Simulation summary

- Li$_{3}$Sc$_{4}$Cr$_{3}$O$_{6}$(CO$_{3}$)$_{6}$ in P-1, No. 2: HSE theoretical smallest direct band-gap energy E$_{g}$,dir 4.54 eV
- Bi$_{2}$NiHfO$_{6}$ in Pc, No. 7: HSE06+D3 theoretical smallest direct band-gap energy E$_{g}$,dir 3.96 eV, theoretical density 9.58 g/cc
- KMn$_{4}$As$_{3}$ in P4/mmm, No. 123: HSE theoretical smallest direct band-gap energy E$_{g}$,dir 1.22 eV
- FrK$_{2}$As in P-3m1, No. 164: HSE theoretical smallest direct band-gap energy E$_{g}$,dir 0.59 eV
- Li2Zr2IrPtAlSn in R3m: HSEsol theoretical smallest direct band-gap energy E$_{g}$,dir 1.96 eV, theoretical E$_{g}$ (with SOC) 1.93 eV, theoretical density 9.52 g/cc, energy relative to competing phases 3 meV/atom
- Sr$_{3}$Ca$_{3}$Al$_{4}$Te$_{2}$O$_{18}$ in P321, No. 150: HSE theoretical smallest direct band-gap energy E$_{g}$,dir 3.85 eV, theoretical E$_{g}$ (with SOC) 3.80 eV
- K2Nb4O11 in P-1: r²SCAN theoretical smallest direct band-gap energy E$_{g}$,dir 2.44 eV
- Ag$_{3}$VO$_{4}$ in C2, No. 5: r²SCAN theoretical smallest direct band-gap energy E$_{g}$,dir 1.52 eV
- Sr2CdO3 in P-3m1: HSE theoretical smallest direct band-gap energy E$_{g}$,dir 3.94 eV, theoretical E$_{g}$ (with SOC) 3.68 eV
- ScNbN$_{2}$ in P6$_{3}$/mmc, No. 194: HSE theoretical smallest direct band-gap energy E$_{g}$,dir 0.43 eV
- SrLaAlTcO$_{6}$ in P2/m, No. 10: r²SCAN theoretical smallest direct band-gap energy E$_{g}$,dir 1.76 eV
- wurtzite-derived CdGeN$_{2}$: HSE theoretical smallest direct band-gap energy E$_{g}$,dir 2.30 eV, theoretical density 6.77 g/cc, energy relative to competing phases 59 meV/atom
- Na$_{4}$CdOF$_{4}$ in P4/mmm, No. 123: HSE theoretical smallest direct band-gap energy E$_{g}$,dir 3.93 eV, theoretical E$_{g}$ (with SOC) 1.82 eV
- MgIrO4 in Pnc2: HSE theoretical smallest direct band-gap energy E$_{g}$,dir 0.90 eV
- CsGa3Te8Cl12 in P1: HSE theoretical smallest direct band-gap energy E$_{g}$,dir 1.25 eV, theoretical E$_{g}$ (with SOC) 1.23 eV
- Bi14Fe12O39 in C2: HSE theoretical smallest direct band-gap energy E$_{g}$,dir 2.87 eV
- Ag$_{3}$BiCl$_{7}$ in Cm, No. 8: HSE theoretical smallest direct band-gap energy E$_{g}$,dir 0.65 eV
- RhNbF$_{8}$ in P2$_{1}$/c, No. 14: r²SCAN+rVV10 theoretical smallest direct band-gap energy E$_{g}$,dir 1.72 eV
- double perovskite CaMnTi$_{2}$O$_{6}$ in P4$_{2}$mc, No. 105: r²SCAN+U theoretical smallest direct band-gap energy E$_{g}$,dir 1.99 eV
- CoGeNS$_{2}$ in P2$_{1}$, No. 4: r²SCAN+rVV10 theoretical smallest direct band-gap energy E$_{g}$,dir 0.25 eV
- ZnHf$_{2}$O$_{5}$ in Cc, No. 9: HSE theoretical smallest direct band-gap energy E$_{g}$,dir 5.82 eV, theoretical E$_{g}$ (with SOC) 5.78 eV
- Rb$_{2}$AuBi in Cmcm, No. 63: HSE theoretical smallest direct band-gap energy E$_{g}$,dir 1.34 eV, theoretical E$_{g}$ (with SOC) 1.29 eV
- La$_{13}$Ti$_{10}$OsO$_{42}$ in R3, No. 146: r²SCAN+U theoretical smallest direct band-gap energy E$_{g}$,dir 1.08 eV
- Na$_{2}$Se$_{2}$O$_{7}$ in Pnma, No. 62: HSE theoretical smallest direct band-gap energy E$_{g}$,dir 5.43 eV, theoretical density 2.77 g/cc, energy relative to competing phases -6 meV/atom
- Sc$_{2}$Ti$_{2}$O$_{7}$ in C2/m, No. 12: HSE theoretical smallest direct band-gap energy E$_{g}$,dir 5.58 eV
- Cs$_{2}$SbICl$_{5}$ in P4/mmm, No. 123: HSEsol theoretical smallest direct band-gap energy E$_{g}$,dir 0.99 eV, theoretical E$_{g}$ (with SOC) 0.80 eV, theoretical density 3.74 g/cc, energy relative to competing phases 19 meV/atom
- AlF3 in Pm-3m: HSE theoretical smallest direct band-gap energy E$_{g}$,dir 10.95 eV; vs observed: AlF3 (R-3c): band gap 11.0 eV (approximate value)
- YPSe$_{3}$ in P2$_{1}$2$_{1}$2$_{1}$, No. 19: r²SCAN+rVV10 theoretical smallest direct band-gap energy E$_{g}$,dir 1.46 eV
- CuFeSc$_{2}$O$_{6}$ in Amm2, No. 38: r²SCAN+U theoretical smallest direct band-gap energy E$_{g}$,dir 0.56 eV
- Zn$_{3}$Fe$_{2}$Al$_{4}$Te$_{12}$ in P1, No. 1: HSE theoretical smallest direct band-gap energy E$_{g}$,dir 1.32 eV, theoretical E$_{g}$ (with SOC) 1.20 eV
- Ga2IrO5 in C2/c: r²SCAN theoretical smallest direct band-gap energy E$_{g}$,dir 0.64 eV
- InZrSbO$_{6}$ in P2$_{1}$/c, No. 14: r²SCAN+rVV10 theoretical smallest direct band-gap energy E$_{g}$,dir 3.02 eV